Simulation summary

r2SCAN run on Sr3Ge4 in Cmcm finished: density = 4.57 g/cc, decomposition energy (negative if stable) = 63 meV atom⁻¹, cohesive energy = 3.58 eV/atom, total density of states (TDOS) at EF = 0.13 per eV per atom
r2SCAN+rVV10 run on Rb3Sr2NbO6 in C2/m finished: density = 5.01 g/cc, decomposition energy (negative if stable) = 27 meV atom⁻¹, cohesive energy = 5.10 eV/atom
r2SCAN run on ScTi2Tc2 in R-3m finished: density = 6.86 g/cc, decomposition energy (negative if stable) = 87 meV atom⁻¹, cohesive energy = 5.52 eV/atom, total density of states (TDOS) at EF = 0.58 per eV per atom
r2SCAN+rVV10 run on rock-salt ScS in Fm-3m finished: density = 3.65 g/cc, decomposition energy (negative if stable) = 14 meV atom⁻¹, cohesive energy = 5.80 eV/atom, total density of states (TDOS) at EF = 0.50 per eV per atom; vs experimental value: density = 3.66 g/cm³ (NaCl type, 298 K)
r2SCAN run on KNaTiGeO5 in Cmme finished: density = 3.48 g/cc, decomposition energy (negative if stable) = 52 meV atom⁻¹, cohesive energy = 5.12 eV/atom
r2SCAN+U run on Mn6In2O9 in P-31m finished: density = 5.80 g/cc, decomposition energy (negative if stable) = 53 meV atom⁻¹
r2SCAN run on lanthanum tantalate in P2_1 finished: density = 7.75 g/cc, decomposition energy (negative if stable) = -53 meV atom⁻¹, cohesive energy = 7.39 eV/atom
r2SCAN run on AgCuF3 in Pnma finished: density = 6.08 g/cc, decomposition energy (negative if stable) = -4 meV atom⁻¹, cohesive energy = 3.44 eV/atom
r2SCAN run on Rh5Ge3 in P6_3/mcm finished: density = 10.29 g/cc, decomposition energy (negative if stable) = 101 meV atom⁻¹, cohesive energy = 5.25 eV/atom, total density of states (TDOS) at EF = 0.69 per eV per atom; vs experimental value: Rh5Ge3 (orthorhombic, Pbam): density = 11.6 g/cm³ (pycnometric)
r2SCAN run on Sc2ZrN3 in I4/mmm finished: density = 5.33 g/cc, decomposition energy (negative if stable) = 4 meV atom⁻¹, cohesive energy = 6.83 eV/atom, total density of states (TDOS) at EF = 0.18 per eV per atom
r2SCAN run on alpha-eucryptite (LiAlSiO4) in R3 finished: density = 2.66 g/cc, decomposition energy (negative if stable) = -24 meV atom⁻¹, cohesive energy = 6.06 eV/atom; vs experimental value: LiAlSiO4 (low eucryptite, trigonal): density = 2.67 g/cm³ (293 K)
r2SCAN run on NiPdO3 in P2_1/c finished: density = 7.21 g/cc, decomposition energy (negative if stable) = 28 meV atom⁻¹, cohesive energy = 4.23 eV/atom
r2SCAN run on ordered InGa0.5Al0.5O3 in Cm finished: density = 5.81 g/cc, decomposition energy (negative if stable) = 23 meV atom⁻¹, cohesive energy = 5.08 eV/atom
r2SCAN run on LiMgAl4V6O16 in R-3m finished: density = 4.24 g/cc, decomposition energy (negative if stable) = 25 meV atom⁻¹, cohesive energy = 6.13 eV/atom, total density of states (TDOS) at EF = 0.22 per eV per atom
r2SCAN run on CaO in Fm-3m finished: density = 3.24 g/cc, decomposition energy (negative if stable) = 96 meV atom⁻¹, cohesive energy = 5.58 eV/atom; vs experimental value: CaO (cubic, Fm-3m): cohesive energy = 5.5045 eV per atom (0 K); CaO (lime, periclase group, Fm-3m): density = 3.345 g/cm³
r2SCAN+rVV10 run on NaBi4S7 in R-3m finished: density = 5.93 g/cc, decomposition energy (negative if stable) = 96 meV atom⁻¹, cohesive energy = 3.22 eV/atom, total density of states (TDOS) at EF = 0.45 per eV per atom